{"formula": "CdN6", "sg": "C2, No. 5", "case": "at 5 GPa", "xc": "DFT-r2SCAN", "lowest ω_opt(Γ) (< 0 if imaginary) [1/cm]": 57.31, "average high-frequency dielectric constant": 4.029, "direction-averaged n(0)": 2.007}
{"formula": "K3Na6As2P", "sg": "Immm, No. 71", "case": "(010)-plane biaxial strain: +1.5%", "xc": "DFT-HSE06", "lowest ω_opt(Γ) (< 0 if imaginary) [1/cm]": 42.74}
{"formula": "Ti10CdIn", "sg": "C2/m", "xc": "DFT-HSE06", "lowest ω_opt(Γ) (< 0 if imaginary) [1/cm]": 26.44}
{"formula": "Cs2GeCl5Br", "sg": "I4mm, No. 107", "case": "uniaxially strained by +1.6% along [110], zero transverse strain", "xc": "DFT-r2SCAN", "lowest ω_opt(Γ) (< 0 if imaginary) [1/cm]": 45.80}
{"formula": "Cd2HgSeTe2", "sg": "Cm, No. 8", "xc": "PET-MAD-S 1.6 (machine-learned potential)", "lowest ω_opt(Γ) (< 0 if imaginary) [1/cm]": 22.70, "Tr(κL)/3 at 300 K [W/mK]": 1.261, "lattice thermal conductivity (κxx + κyy + κzz)/3 at 300 K with one isotope per element [W/mK]": 1.264}
{"formula": "2H-ScCuO2", "sg": "P6_3/mmc, No. 194", "case": "under uniaxial strain of -2% in the [0001] direction", "xc": "DFT-r2SCAN", "lowest ω_opt(Γ) (< 0 if imaginary) [1/cm]": 40.43, "average high-frequency dielectric constant": 5.519, "direction-averaged n(0)": 2.349, "optical birefringence (extraordinary minus ordinary)": -0.204}
{"formula": "rock-salt CaO", "sg": "Fm-3m", "case": "+2% biaxial strain in the (110) plane, other dimensions held", "xc": "DFT-PBEsol", "lowest ω_opt(Γ) (< 0 if imaginary) [1/cm]": 229.3}
{"formula": "Sr2CaGaN3", "sg": "P4/mmm, No. 123", "case": "sheared by +1.8% between the [110] and [001] axes", "xc": "SOGGA", "lowest ω_opt(Γ) (< 0 if imaginary) [1/cm]": 76.14}
{"formula": "BaV2PdO8", "sg": "P-3, No. 147", "xc": "SevenNet-l3i5 (machine-learned potential)", "lowest ω_opt(Γ) (< 0 if imaginary) [1/cm]": 52.89}
{"formula": "V2Fe3Al", "sg": "P4/mmm, No. 123", "xc": "DFT-r2SCAN", "lowest ω_opt(Γ) (< 0 if imaginary) [1/cm]": 155.3}
{"formula": "ordered Ge0.5Si0.5SSe", "sg": "C2, No. 5", "xc": "DFT-r2SCAN", "lowest ω_opt(Γ) (< 0 if imaginary) [1/cm]": 65.16, "Tr(κL)/3 at 300 K [W/mK]": 6.204, "lattice thermal conductivity (κxx + κyy + κzz)/3 at 300 K with one isotope per element [W/mK]": 6.422}
{"formula": "ordered Hf0.5Ti2.5WZn2", "sg": "I4/mmm, No. 139", "xc": "DFT-PBEsol", "lowest ω_opt(Γ) (< 0 if imaginary) [1/cm]": 74.01}
{"formula": "CsCl3", "sg": "R-3m, No. 166", "xc": "MACE-MPA-0 (machine-learned potential)", "lowest ω_opt(Γ) (< 0 if imaginary) [1/cm]": 52.89}
{"formula": "Ag2CuTaTe4", "sg": "P-42m, No. 111", "case": "at 3 GPa", "xc": "DFT-r2SCAN", "lowest ω_opt(Γ) (< 0 if imaginary) [1/cm]": 36.21, "average high-frequency dielectric constant": 8.107, "direction-averaged n(0)": 2.847}
{"formula": "ZrIr2SSe5", "sg": "Cm, No. 8", "case": "at 4.5 GPa", "xc": "r2SCAN+rVV10", "lowest ω_opt(Γ) (< 0 if imaginary) [1/cm]": 75.16}
{"formula": "HgIn4Sb4S", "sg": "R3m, No. 160", "case": "under uniaxial strain of -1% in the [1-100] direction", "xc": "DFT-PBEsol", "lowest ω_opt(Γ) (< 0 if imaginary) [1/cm]": 16.88}
{"formula": "LiOsF6", "sg": "P312, No. 149", "xc": "PBEsol+U", "lowest ω_opt(Γ) (< 0 if imaginary) [1/cm]": 92.21}
{"formula": "TiGeN2O", "sg": "Cc, No. 9", "xc": "DFT-r2SCAN", "lowest ω_opt(Γ) (< 0 if imaginary) [1/cm]": 135.2}
{"formula": "ordered In0.25Ga0.75P0.25Sb0.5As0.25", "sg": "Pmm2, No. 25", "case": "under uniaxial strain of -2% in the [001] direction", "xc": "DFT-PBEsol", "lowest ω_opt(Γ) (< 0 if imaginary) [1/cm]": 51.30}
{"formula": "CaZnOS", "sg": "P63mc", "case": "+1.5% uniaxial strain along [11-20], other dimensions held", "xc": "DFT-PBEsol", "lowest ω_opt(Γ) (< 0 if imaginary) [1/cm]": 64.30, "average high-frequency dielectric constant": 4.937, "direction-averaged n(0)": 2.222}
{"formula": "SrZn2Al2", "sg": "P4/mmm, No. 123", "xc": "DFT-r2SCAN", "lowest ω_opt(Γ) (< 0 if imaginary) [1/cm]": 134.8, "phonon resistivity ρph perpendicular to c at T = 300 K [μΩ cm]": 10.29, "phonon-limited resistivity along the c axis at 300 K [μΩ cm]": 14.42, "dimensionless electron–phonon coupling λel-ph": 0.317, "300 K electron mean free path [nm]": 13.18}
{"formula": "Ge3Si4C7", "sg": "R3m", "xc": "DFT-r2SCAN", "lowest ω_opt(Γ) (< 0 if imaginary) [1/cm]": 93.14, "average high-frequency dielectric constant": 6.995, "direction-averaged n(0)": 2.645, "optical birefringence (extraordinary minus ordinary)": 0.046}
{"formula": "K2Sn2Se5S", "sg": "P1", "xc": "DFT-PBEsol", "lowest ω_opt(Γ) (< 0 if imaginary) [1/cm]": 45.61}
{"formula": "Cs3Ag2I", "sg": "P4/mmm, No. 123", "xc": "DFT-PBEsol", "lowest ω_opt(Γ) (< 0 if imaginary) [1/cm]": 27.21}
{"formula": "NaZnCl3", "sg": "R-3, No. 148", "xc": "DFT-HSE06", "lowest ω_opt(Γ) (< 0 if imaginary) [1/cm]": 68.12}
{"formula": "Sc3Ag2Zn", "sg": "P4/mmm, No. 123", "case": "lattice fixed to that of Sc3Ni2Zn", "xc": "MACE-MPA-0 (machine-learned potential)", "lowest ω_opt(Γ) (< 0 if imaginary) [1/cm]": 102.3}
{"formula": "MoIr2Cu", "sg": "P4/mmm, No. 123", "xc": "HSEsol", "lowest ω_opt(Γ) (< 0 if imaginary) [1/cm]": 109.0}
{"formula": "ordered Cd0.5Zn0.5In2O4", "sg": "F-43m, No. 216", "xc": "DFT-PBEsol", "lowest ω_opt(Γ) (< 0 if imaginary) [1/cm]": 77.16, "optical birefringence (extraordinary minus ordinary)": 0.000}
{"formula": "TaMoSi3C5", "sg": "R3m, No. 160", "xc": "DFT-r2SCAN", "lowest ω_opt(Γ) (< 0 if imaginary) [1/cm]": 71.22}
{"formula": "PtSSe", "sg": "R-3m", "xc": "rVV10", "lowest ω_opt(Γ) (< 0 if imaginary) [1/cm]": 29.48}
{"formula": "ordered In0.5Ga0.5Se", "sg": "R3m, No. 160", "xc": "DFT-r2SCAN", "lowest ω_opt(Γ) (< 0 if imaginary) [1/cm]": 45.23}
{"formula": "Sn6SiC", "sg": "P3m1, No. 156", "xc": "DFT-PBEsol", "lowest ω_opt(Γ) (< 0 if imaginary) [1/cm]": 22.68}